RPBE run on La2CuTiSe6 (Fm-3m) (remark: doubtful: it includes the strain energy of another functional's geometry) finished: ΔHf = -1.00 eV/atom
DFT-PBEsol run on BaSnS2 (R-3m) finished: ΔHf = -1.22 eV/atom
MACE-MPA-0 (machine-learned potential) run on HfCo6Ge4Si2 (P-6m2) finished: ΔHf = -0.40 eV/atom
vdW-DF run on MoCd6 (Fm-3m) (remark: doubtful: it includes the strain energy of another functional's geometry) finished: ΔHf = 0.20 eV/atom
TPSS run on Pt5Te4 (P2_1/c) (remark: doubtful: it includes the strain energy of another functional's geometry) finished: ΔHf = -0.20 eV/atom
MACE-MPA-0 (machine-learned potential) run on HgInAlTe4 (I-4) finished: ΔHf = -0.38 eV/atom
DFT (LDA) run on InAl2As2Sb (P3m1) finished: ΔHf = -0.26 eV/atom
DFT (LDA) run on ordered Cd0.5Mg0.5S (P-6m2) (remark: doubtful: it includes the strain energy of another functional's geometry) finished: ΔHf = -0.76 eV/atom